rhombohedral LaBTe3 (R32, no. 155)
functional: rev-vdW-DF2
computed least direct gap: 1.16 eV

K4PtTe4 (Pmmm)
functional: optB86b-vdW
density: 4.62 g/cm³
energy above competing phases: 83 meV/atom
states at Fermi level: 0.23 per eV per atom